First-principles data

* Mn2CdBr6 (P-31m), two-dimensional structure, 1L: rVV10 calculated band gap 1.67 eV
* MoTaTi2C3 (P-1): HISS+SOC (remark: doubtful: it includes the strain energy of another functional's geometry) energy of mixing from Ti2Ta2C3 and Ti2Mo2C3 in the C2/m structure 11.90 meV/atom
* L12 SnPt3(111) surface, 6.9 Å slab: DFT-PBEsol work function 5.15 eV
* Na3ScF6 (P21/c): r2SCAN-L (remark: doubtful: it includes the strain energy of another functional's geometry) formation energy -3.39 eV/atom